Computed values

Compound & Space group & System & Theory & Remark & Result \\
\hline
Ni3AgCu2Bi2 & Pmm2 & -1.6% uniaxial strain along [010] & SevenNet-0 (machine-learned potential) & doubtful: it relaxed to a cell whose proportions differ from the given one's by over 8% & energy relative to the unstrained cell 0.502 meV/atom; uniaxial stress, positive in tension -0.591 GPa \\
TlAlSSe & R3m & under biaxial strain of +1.5% in the (0001) plane & PET-OMat-S (machine-learned potential) & - & energy relative to the unstrained cell 3.001 meV/atom; mean in-plane stress, positive in tension 1.444 GPa \\
cubic InN & - & under biaxial strain of +1% in the (111) plane & DFT-PBE & - & energy relative to the unstrained cell 2.185 meV/atom; mean in-plane stress, positive in tension 2.466 GPa \\
ordered Ta0.5Nb0.5WCN & Pmm2 & under biaxial strain of +3% in the (001) plane & MACE-MPA-0 (machine-learned potential) & - & energy relative to the unstrained cell 39.93 meV/atom; mean in-plane stress, positive in tension 19.27 GPa \\
IrNi3Ge2Si2 & Pm & under biaxial strain of +1.5% in the (100) plane & PET-OMat-S (machine-learned potential) & - & energy relative to the unstrained cell 3.467 meV/atom; mean in-plane stress, positive in tension 2.630 GPa \\
In2SeS & - & sheet, +2.4% biaxial strain in its plane & BLYP & - & energy relative to the unstrained cell 7.139 meV/atom; mean in-plane stress, positive in tension 1.298 N/m \\
InAl2P3 & P3m1 & under biaxial strain of -2.4% in the (0001) plane & GFN1-xTB (tight binding) & - & energy relative to the unstrained cell 11.89 meV/atom; mean in-plane stress, positive in tension -3.545 GPa \\
PtNi3GeSi3 & Pm & under biaxial strain of -2.4% in the (001) plane & MACE-MPA-0 (machine-learned potential) & - & energy relative to the unstrained cell 11.33 meV/atom; mean in-plane stress, positive in tension -5.825 GPa \\
ordered Hf0.25Zr0.25Ti0.5O2 & Pm & uniaxially strained by +2% along [001], zero transverse strain & DFT-PBEsol & - & energy relative to the unstrained cell 2.838 meV/atom; uniaxial stress, positive in tension 2.730 GPa \\
MnFe6Pt2Pd & P4mm & uniaxially strained by +1% along [001] & SevenNet-l3i5 (machine-learned potential) & doubtful: it relaxed to a cell whose proportions differ from the given one's by over 8% & energy relative to the unstrained cell 0.280 meV/atom; uniaxial stress, positive in tension 0.623 GPa \\
Mg3Cd2O5 & I4/mmm & -1.2% biaxial strain in the (100) plane & PET-OMAD-S (machine-learned potential) & - & energy relative to the unstrained cell 2.897 meV/atom; mean in-plane stress, positive in tension -3.506 GPa \\
La4Y2O9 & C2/m & -0.75% biaxial strain in the (001) plane & PET-OMat-S (machine-learned potential) & - & energy relative to the unstrained cell 1.312 meV/atom; mean in-plane stress, positive in tension -1.778 GPa \\
ordered Si0.375Ge0.625 & Pmm2 & under biaxial strain of -0.75% in the (100) plane & Tersoff (force field) & - & energy relative to the unstrained cell 1.440 meV/atom; mean in-plane stress, positive in tension -1.446 GPa \\
D022 TaAl3 & I4/mmm & +1% uniaxial strain along [110] & EAM (force field) & - & energy relative to the unstrained cell 0.671 meV/atom; uniaxial stress, positive in tension 1.228 GPa \\
ordered HgS0.5Se0.5 & P3m1 & under biaxial strain of -1% in the (0001) plane & SevenNet-0 (machine-learned potential) & - & energy relative to the unstrained cell 1.239 meV/atom; mean in-plane stress, positive in tension -0.690 GPa \\
CsCdI2Br & Pmmm & uniaxially strained by +2.4% along [010], zero transverse strain & PET-MAD-S 1.6 (machine-learned potential) & - & energy relative to the unstrained cell 3.066 meV/atom; uniaxial stress, positive in tension 1.004 GPa \\
Pb6SeTe5 & P2/m & +1.5% shear deformation between [100] and [001] & GFN1-xTB (tight binding) & - & energy relative to the unstrained cell 2.386 meV/atom; shear stress 1.750 GPa \\
PtPdSi2 & Cc & +3% biaxial strain in the (010) plane & MACE-MPA-0 (machine-learned potential) & - & energy relative to the unstrained cell 17.04 meV/atom; mean in-plane stress, positive in tension 5.801 GPa \\
CoNiSi4 & C2/m & (001) plane strained biaxially by +1.5%, remaining dimensions unchanged & SevenNet-l3i5 (machine-learned potential) & - & energy relative to the unstrained cell 6.414 meV/atom; mean in-plane stress, positive in tension 5.023 GPa \\
sinoite (Si2N2O) & - & under biaxial strain of +2% in the (001) plane & MACE-MPA-0 (machine-learned potential) & - & energy relative to the unstrained cell 10.57 meV/atom; mean in-plane stress, positive in tension 6.945 GPa \\
GaBN2 & P3m1 & under biaxial strain of +1.6% in the (0001) plane & DFT-r2SCAN & - & energy relative to the unstrained cell 6.805 meV/atom; mean in-plane stress, positive in tension 8.112 GPa \\
zincblende InP & - & under biaxial strain of +3% in the (001) plane & DFT-PBEsol & - & energy relative to the unstrained cell 11.35 meV/atom; mean in-plane stress, positive in tension 2.456 GPa \\
In5AlAs6 & Cm & uniaxially strained by +3% along [100], zero transverse strain & DFT-PBE & - & energy relative to the unstrained cell 7.313 meV/atom; uniaxial stress, positive in tension 2.679 GPa \\
In2Ga3As5 & Imm2 & -2.4% biaxial strain in the (001) plane & DFT (LDA) & - & energy relative to the unstrained cell 9.311 meV/atom; mean in-plane stress, positive in tension -2.640 GPa \\